| compound | symmetry | method | remark | result |
|---|---|---|---|---|
| orthorhombic NiSi2N3 | Cmc21, No. 36 | r²SCAN | - | net spin moment 0.2 μB/atom |
| triclinic TiNi3Te5 | P-1, No. 2 | r2SCAN+rVV10 | - | net spin moment 0.0 μB/atom |
| triclinic MgSO4·4H2O | P1, No. 1 | HSE06 | - | calculated band-gap energy 7.3 eV |
| trigonal Rh5AlFeCu5O13 | P3m1, No. 156 | r2SCAN+U | the magnetic order is undecided | maximum local moment m_max 3.58 μB; μ_0M_s 0.00 T |